Simulation summary

PBEsol ΔSCF on r2SCAN+rVV10 geometries predicts that a surface Co atom (bonded to 9 Co, and to Cl of the adsorbate; 0.1 Å above the adsorbate-free surface's top heavy atom; one of 6 alike) beside the adsorbed product of the step SiH2Cl* → SiH2* + Cl* (earlier: SiH2Cl2 dissociates at its bond to Cl) on clean (0001) surface of cobalt (at a coverage of 1.19/nm²) (remark: its lab check passed, but had no case like this; its calibration, in a metal, may not carry over; the product may have lower forms; about the mean of a spin-split line) has a Co 2p3/2 binding energy (referenced to the Fermi level, calibrated to one measured line) of 778.17 eV.